First-principles data

Within r²SCAN+U, the (101) tetragonal strontium nickel molybdate surface (terminated by a half layer of Ni, with O beneath) is found to have a position of filled surface states above the valence band edge of 0.13 eV, a bulk CBM minus lowest unoccupied surface-state energy of 0.42 eV and a scalar surface stress ½ Tr f (positive if tensile) of -1.5 N/m. The (110) facet of magnesium indium sulfide (MgIn2S4) in Fd-3m, No. 227 (terminated by a half layer of S, with a half layer of In, a half layer of S and MgInS2 beneath) was studied in r²SCAN, where its position of filled surface states above the valence band edge equals 0.62 eV and its scalar surface stress ½ Tr f (positive if tensile) equals 0.1 N/m. the (010) monazite-type lanthanum arsenate surface (terminated by a half layer of O, with O beneath) was studied in r²SCAN, where its position of filled surface states above the valence band edge equals 0.20 eV and its scalar surface stress ½ Tr f (positive if tensile) equals 1.5 N/m. Within r²SCAN, the (101) scheelite-type CaZnF4 surface (F-terminated, with Ca beneath) is found to have a position of filled surface states above the valence band edge of 0.21 eV and a scalar surface stress ½ Tr f (positive if tensile) of 1.0 N/m. Within r²SCAN, the (110) surface of rock-salt NaCl in Fm-3m (ending in NaCl over NaCl) is found to have a position of filled surface states above the valence band edge of 0.50 eV, a bulk CBM minus lowest unoccupied surface-state energy of 0.26 eV and a scalar surface stress ½ Tr f (positive if tensile) of 0.3 N/m. Within r²SCAN+rVV10, the (010) Ba4P2O surface in Cmce, No. 64 (Ba-terminated, with P beneath) is found to have a position of filled surface states above the valence band edge of 0.32 eV and a scalar surface stress ½ Tr f (positive if tensile) of 0.9 N/m. Within r²SCAN, the (001) facet of aluminum nitride (AlN) in P4_2/mnm, No. 136 (AlN-terminated, with AlN beneath) is found to have a position of filled surface states above the valence band edge of 0.59 eV, a bulk CBM minus lowest unoccupied surface-state energy of 1.08 eV and a scalar surface stress ½ Tr f (positive if tensile) of -0.4 N/m. Within r²SCAN+rVV10, the (05-54) surface of Ba3GdInS6 in R-3c (ending in S over S and S) is found to have a position of filled surface states above the valence band edge of 0.60 eV, a bulk CBM minus lowest unoccupied surface-state energy of 0.22 eV and a scalar surface stress ½ Tr f (positive if tensile) of 0.5 N/m. The (010) facet of calcium metatantalate (CaTa2O6) in C2/m, No. 12 (CaTa2O6-terminated, with CaTa2O6 beneath) was studied in r²SCAN, where its position of filled surface states above the valence band edge equals 0.46 eV, its bulk CBM minus lowest unoccupied surface-state energy equals 0.12 eV and its scalar surface stress ½ Tr f (positive if tensile) equals 1.2 N/m. Within r²SCAN, the (112) facet of cuprous oxide (Cu2O) in I4_1/amd, No. 141 (Cu-terminated, with O beneath) is found to have a position of filled surface states above the valence band edge of 0.12 eV and a scalar surface stress ½ Tr f (positive if tensile) of 0.9 N/m. Within r²SCAN, the (112) YZr2F11 surface in Ibam, No. 72 (terminated by a half layer of F, with F beneath) is found to have a position of filled surface states above the valence band edge of 1.17 eV, a bulk CBM minus lowest unoccupied surface-state energy of 0.31 eV and a scalar surface stress ½ Tr f (positive if tensile) of -0.7 N/m. The (110) surface of Cs2GeCl6 in Fm-3m (ending in 2 Cl over Cs2GeCl2) was studied in r²SCAN+rVV10, where its position of filled surface states above the valence band edge equals 0.20 eV and its scalar surface stress ½ Tr f (positive if tensile) equals 0.0 N/m. Within r²SCAN+rVV10, the (010) Rb2TeSe2 surface in Cmc2_1, No. 36 (Te-terminated, with 2 Se beneath) is found to have a position of filled surface states above the valence band edge of 0.36 eV and a scalar surface stress ½ Tr f (positive if tensile) of 0.0 N/m. Within r²SCAN+rVV10, the (21-30) facet of cesium magnesium bromide (CsMgBr3) in P6_3/mmc, No. 194 (terminated by a half layer of Br, with Br (out of CsBr), Cs (out of CsBr), a half layer of Br and 2 Mg beneath) is found to have a position of filled surface states above the valence band edge of 0.38 eV and a scalar surface stress ½ Tr f (positive if tensile) of -0.1 N/m. The (100) surface of K2InCl5·H2O in Pnma (ending in 2 H over O, Cl and 2 Cl) was studied in r²SCAN, where its position of filled surface states above the valence band edge equals 0.13 eV and its scalar surface stress ½ Tr f (positive if tensile) equals 0.1 N/m. Within r²SCAN+U, the (100) surface of MgCr2O4 in Fd-3m (ending in half a plane of Cr over 2 O) is found to have a position of filled surface states above the valence band edge of 1.04 eV, a bulk CBM minus lowest unoccupied surface-state energy of 0.93 eV and a scalar surface stress ½ Tr f (positive if tensile) of 1.6 N/m.